Computed values

Hf on Si's site near the interface of monoclinic HfO2(001) on amorphous SiO2, 4-coordinated site (all O) in amorphous SiO2, 1.6 Å away from interface 2; HSE06 (remark: one site in one model; one charge is only metastable; includes a wider rearrangement of the stack; its depth differs with its charge; this method missed its lab check); E_t − E_V (+1/0, m-HfO2) -0.31 eV; (+1/0) charge-state transition energy measured downward from the bottom of the monoclinic HfO2 conduction band 5.99 eV; +1/0 trap level above the valence band edge of amorphous SiO2 0.30 eV; E_C − E_t (+1/0, a-SiO2) 7.17 eV